First-principles data

At the r²SCAN level, Cd1 Cr2 Te4 (Fd-3m) shows a density of 6.07 g/cm³, an energy above competing phases of -2 meV/atom and a cohesive energy of 2.94 eV/atom.